Simulation summary

Task: estimate the PBE0-D3(BJ) on r2SCAN+rVV10 geometries result for the reaction Si-O + CH3OH → Si-OCH3 + H-O of one molecule with one Si-O bond in Si28B6P4O75 model of BPSG with three B and two P for every 14 Si (for one reaction site picked to give a low-energy transition state, where O joining 1 P and 1 Si at 123° is displaced from Si bonded to 4 O, breaking a 1.66 Å bond) (remark: the same calculation in r2SCAN+rVV10 missed its lab check on reaction energies; the glass is a bond-switching model; other bonds change too; includes a lasting rearrangement of the glass).
Answer: E(product) − E(empty glass) − E(free molecule) -0.58 eV

Task: estimate the optB88-vdW//rev-vdW-DF2 result for Cl loss from WOCl4* to form WOCl3* and Cl* on the Si-terminated (112) facet of tetragonal-phase WSi2 already carrying 14.5 Si adatoms per nm² (supercell area of 1.24 nm²) (remark: this method puts whole depositions too far uphill; the surface itself rearranges; the layer rearranges into a lower form than its reference; the search may have missed a lower arrangement of the layer).
Answer: reaction energy relative to isolated adsorbed species, without coadsorbate interactions -1.35 eV

Q: What does optB88-vdW//rev-vdW-DF2 give for the reaction Cu(dmap)* → Cu* + dmap* on Al/Cu-terminated η2-CuAl(001) (axes b < c < a) (dmap: 1-dimethylamino-2-propoxide) (remark: this method puts whole depositions too far uphill)?
A: The reaction energy relative to isolated adsorbed species, without coadsorbate interactions is -0.05 eV.

Task: estimate the RPBE//rev-vdW-DF2 result for the surface reaction pentane-2,4-dionate(a) → CH3CCHC(CH3)O(a) + O(a) over Co/Si-terminated CoSi2(110) (acac: acetylacetonate) (remark: not checked against measurements).
Answer: reaction energy relative to isolated adsorbed species, without coadsorbate interactions -1.21 eV

Q: What does r2SCAN+rVV10//rev-vdW-DF2 give for H2O* → OH* + H* on Ir(211) at an hfac precoverage of 1.6 nm⁻² (1.82 nm² cell, hfac: hexafluoroacetylacetonate) (remark: not checked against measurements)?
A: The reaction energy relative to isolated adsorbed species, without coadsorbate interactions is -0.32 eV.

Q: What does r2SCAN+rVV10//rev-vdW-DF2 give for the dissociation of adsorbed SiBr2CH3 into adsorbed CH3 and SiBr2 on Si-terminated ZrSi2(021) (lattice parameters c < a < b) (remark: not checked against measurements)?
A: The reaction energy relative to isolated adsorbed species, without coadsorbate interactions is -0.35 eV.

Task: estimate the rev-vdW-DF2//r2SCAN+rVV10 result for the ligand transfer Cl* + Htfac → tfac* + HCl (tfac = trifluoroacetylacetonate), which hands tfac to a top Hf atom (originally bonded to 4 O and 3 Cl) on chlorinated m-HfO2(-111), Cl areal density 9.2 × 10¹⁴ cm⁻² (1.31 nm² supercell) (remark: not checked against measurements; a far lower form of the product probably exists; includes the strain of a crowded layer).
Answer: reaction energy from the separated reactants to the separated products 0.41 eV, reaction energy with products still adsorbed, relative to the separated reactants 0.23 eV and product desorption energy 0.18 eV

Q: What does RPBE//rev-vdW-DF2 give for the surface reaction AlHF_ads → AlH_ads + F_ads on RuAl(110), Al/Ru termination (remark: this method puts whole depositions too far uphill)?
A: The reaction energy relative to isolated adsorbed species, without coadsorbate interactions is 1.66 eV.

Task: estimate the r2SCAN+rVV10 result for the reaction O-H* + O-Ta(NtBu)(NEt2)2* → (O)2Ta(NtBu)(NEt2)* + HNEt2 (later ligand exchange; following O-H* + Ta(NtBu)(NEt2)3 → O-Ta(NtBu)(NEt2)2* + HNEt2; the grafted Ta is bonded to one O and one OH of the surface) on hydroxylated hexagonal La2O3(0001), with 10.0 OH per nm² (1.20 nm² cell) (remark: not checked against measurements; may be largely strain; other bonds change too).
Answer: energy of reaction to the separated products 1.19 eV, E_rxn, adsorbed final state, no desorption 0.13 eV and desorption energy of the gaseous product 1.06 eV

Task: estimate the r2SCAN+rVV10//rev-vdW-DF2 result for CH3Cl(a) → CH3(a) + Cl(a) on the Cu(111) facet (remark: not checked against measurements).
Answer: reaction energy relative to isolated adsorbed species, without coadsorbate interactions -1.23 eV

Q: What does RPBE//rev-vdW-DF2 give for the reaction N2H4* → 2 NH2* on Mo(321) precovered with 3.0 (CH3)3CN per nm² (1.67 nm² cell) (remark: not checked against measurements; the layer has a lower arrangement that the search missed; the search may have missed a lower arrangement of the layer)?
A: The reaction energy relative to isolated adsorbed species, without coadsorbate interactions is -3.38 eV.

Q: What does r2SCAN+rVV10 give for the etch step (*Si)SnF3 + F(g) → *Si• + SnF4(g) (F• breaking the last Sn-Si back bond, from the Sn side; once the site has reacted with 2 F2; Sn in place of the reacting Si atom) on Si(100)-(2×1), with one F on each dimer atom (1.18 nm² cell) (remark: not checked against measurements)?
A: The reaction energy from the separated reactants to the separated products is -2.10 eV.